crystal, symmetry, system, method, remark, bulk elastic modulus [GPa]
monoclinic Cd2Ag4Si2Se7S, Pm, -, PET-OMat-S (machine-learned potential), -, 46
orthorhombic Ga3Al2AsBi4, Imm2, -, PET-OMat-S (machine-learned potential), -, 39
orthorhombic SnMg4Te5, Immm, -, PET-OMAD-S (machine-learned potential), -, 47
trigonal Nb2YKCs2O8, P3m1, -, SevenNet-l3i5 (machine-learned potential), -, 37
RbK2TeF, P4/mmm, -, SevenNet-0 (machine-learned potential), -, 23
cubic Cu2YMg, Fm-3m, -, PBEsol, -, 78
orthorhombic PbAg2Te3, Imm2, -, LDA, -, 48
rhombohedral GaAu2Sb, R3m, -, PBEsol, -, 93
trigonal MnCo4Fe, P3m1, -, SevenNet-l3i5 (machine-learned potential), -, 151
rhombohedral CoLuF6, R-3, -, PET-OMat-S (machine-learned potential), -, 21
trigonal ZnBeSeTe, P3m1, -, PET-OMat-S (machine-learned potential), -, 55
MoAs2, C2/m, started as C2/m, PBEsol, -, 156
cubic GaCuY2, Fm-3m, -, LDA, -, 81
tetragonal AlMn2AgO4, I-42m, -, PBEsol, not the ground state, 127
cubic TaW3, Pm-3n, -, PET-OMAD-S (machine-learned potential), -, 267
TiPtCu4, F-43m, -, PBEsol, -, 193
MnBeZn2O4, I-42m, -, PBE0, -, 156
La3Bi2Se, Immm, -, PBEsol, -, 59
trigonal Zn2Co2Si, P-3m1, -, HSE06, -, 154
monoclinic Hf3TeS2H3Br3, Cm, -, MACE-MPA-0+D3(BJ) (machine-learned potential), -, 58
Ca2PdAuP2, P-6m2, -, MACE-MPA-0 (machine-learned potential), -, 78
tetragonal YSc2, I4/mmm, -, PET-OMAD-S (machine-learned potential), -, 45
AgRhPbS4, Imma, -, PET-OMAD-S (machine-learned potential), -, 73
trigonal Cd2STe, P3m1, -, PBEsol, -, 48